Computed values

1. a-HfO2 (6.7 OH/nm²), 1-hexene adsorbed, supercell area of 1.19 nm²: HSE06-D3(BJ)//r2SCAN+rVV10 (remark: not checked against measurements; one patch of a glass that a learned potential made) molecular adsorption energy (negative if bound) -1.03 eV
2. bare Mo(110), trimethylgallium adsorbed, 1.12 nm² cell: r2SCAN+rVV10 (remark: a lower, reacted state exists) molecular adsorption energy (negative if bound) -1.99 eV
3. a-SiO2 (4.1 OH/nm²), MoCl5 adsorbed on a full inhibitor layer of bis(dimethylamino)dimethylsilane (bound by SiMe2(NMe2)2 + H* → SiC4H12N* + C2H7N; 2.1 per nm²), supercell area of 1.45 nm²: rev-vdW-DF2//r2SCAN+rVV10 (remark: not checked against measurements; one patch of a glass that a learned potential made; the slab has a lower form) molecular adsorption energy (negative if bound) -0.85 eV
4. NH2/NH-terminated amorphous Si3N4 (4.3 NH2/nm², 4.3 NH/nm²), H2O adsorbed on a full inhibitor layer of methanesulfonic acid (bound by MeSO3H + NH2* → CH3SO3* + NH3; 3.4 per nm²), supercell area of 1.16 nm²: ωB97M-V//r2SCAN+rVV10 (remark: r2SCAN+rVV10 missed its lab check on layers' densities and losses; one patch of a glass that a learned potential made; the slab has a lower form) molecular adsorption energy (negative if bound) -0.61 eV
5. clean (0001) surface of ruthenium, TiI4 adsorbed, supercell area of 1.01 nm²: rev-vdW-DF2//r2SCAN+rVV10 (remark: this method missed its lab check on desorption) molecular adsorption energy (negative if bound) -4.97 eV
6. 2×1-reconstructed Ge(100) with both atoms of each dimer terminated by one H apiece, (dimethylamino)trimethylsilane adsorbed, supercell area of 1.28 nm²: optB88-vdW//r2SCAN+rVV10 (remark: not checked against measurements) molecular adsorption energy (negative if bound) -0.61 eV
7. bare W(110), bis(ethylcyclopentadienyl)ruthenium adsorbed on a full inhibitor layer of acetylacetone (enol) (bound by Hacac → C5H7O2* + ½ H2; 2.7 per nm²), 1.48 nm² cell: optB88-vdW//r2SCAN+rVV10 (remark: not checked against measurements) molecular adsorption energy (negative if bound) -0.96 eV
8. a-Al2O3 (7.2 OH/nm²), tetrakis(dimethylamido)titanium adsorbed, supercell area of 1.11 nm²: rev-vdW-DF2//r2SCAN+rVV10 (remark: not checked against measurements; one patch of a glass that a learned potential made; the slab has a lower form) molecular adsorption energy (negative if bound) -1.35 eV
9. pristine TiN(100), bis(tert-butylimido)bis(dimethylamido)molybdenum adsorbed on a full inhibitor layer of butylphosphonic acid (bound by BuPO3H2 → PC4H10O3* + ½ H2; 5.6 per nm²), less one molecule per cell,, supercell area of 1.78 nm²: r2SCAN+rVV10 (remark: not checked against measurements) molecular adsorption energy (negative if bound) -0.71 eV
10. surface product of Ru(tmm)(CO)3 + O-H* → O-Ru(CO)3(tmm·H)* on a-Ta2O5 with 4.7 OH sites per square nanometer, H2 adsorbed, supercell area of 1.27 nm²: r2SCAN+rVV10 (remark: not checked against measurements; one patch of a glass that a learned potential made; the slab has a lower form) molecular adsorption energy (negative if bound) -0.30 eV
11. a-TiO2 (4.1 OH/nm²), HfCl4 adsorbed on a full inhibitor layer of pyridine (bound by pyridine + H* → C5H6N*; 1.4 per nm²), less one molecule per cell,, supercell area of 1.46 nm²: HSE06-D3(BJ)//r2SCAN+rVV10 (remark: not checked against measurements; one patch of a glass that a learned potential made) molecular adsorption energy (negative if bound) -2.67 eV
12. native copper oxide modeled as Cu2O(100) with 5.6 bridging OH nm⁻², tetrakis(dimethylamido)hafnium adsorbed on a full inhibitor layer of ethanol (bound by EtOH + OH* → C2H5O* + H2O; 5.6 per nm²), less one molecule per cell,, supercell area of 1.43 nm²: HSE06-D3(BJ)//r2SCAN+rVV10 (remark: not checked against measurements) molecular adsorption energy (negative if bound) -0.73 eV
13. hydroxylated monoclinic ZrO2(-111) facet bearing 4.5 bridging OH groups per square nanometer, HfCl4 adsorbed on a full inhibitor layer of acetylacetone (enol) (bound by Hacac + OH* → C5H7O2* + H2O; 3.0 per nm²), supercell area of 1.33 nm²: optB88-vdW//r2SCAN+rVV10 (remark: not checked against measurements; the adsorbed precursor has a lower state, perhaps behind a barrier) molecular adsorption energy (negative if bound) -0.50 eV
14. clean (111) surface of copper, HfCl4 adsorbed on a full inhibitor layer of methanethiol (bound by MeSH → CH3S* + ½ H2; 6.1 per nm²), less one molecule per cell,, supercell area of 1.48 nm²: r2SCAN+rVV10 (remark: not checked against measurements; the inhibitors move aside, over an unknown barrier) molecular adsorption energy (negative if bound) -1.88 eV
15. clean (001) surface of C54-type TiSi2, tetrakis(dimethylamido)hafnium adsorbed on a full inhibitor layer of butanal (bound by butanal → C4H7O* + H*; 3.8 per nm²), supercell area of 1.57 nm²: optB88-vdW//r2SCAN+rVV10 (remark: not checked against measurements; the inhibitors move aside, over an unknown barrier; the slab has a lower form) molecular adsorption energy (negative if bound) -1.30 eV
16. clean (111) surface of iridium, RuO4 adsorbed, supercell area of 1.02 nm²: RPBE//r2SCAN+rVV10 (remark: not checked against measurements; a lower, reacted state exists) molecular adsorption energy (negative if bound) -1.27 eV
17. 2×1-reconstructed Si(100) with both atoms of each dimer terminated by one H apiece, TiBr4 adsorbed, supercell area of 1.18 nm²: r2SCAN+rVV10 (remark: not checked against measurements) molecular adsorption energy (negative if bound) -0.38 eV
18. native oxide of tungsten, modeled as amorphous WO3 with 4.1 OH per nm², MoO2Cl2 adsorbed, supercell area of 1.46 nm²: ωB97M-V//r2SCAN+rVV10 (remark: not checked against measurements; one patch of a glass that a learned potential made) molecular adsorption energy (negative if bound) -0.83 eV